DFT results

ordered Ta0.5Nb0.5Ru (space group Imma, #74) by RPA@r2SCAN -> energy of mixing from TaRu and NbRu in the Cmmm structure -7.160 meV/atom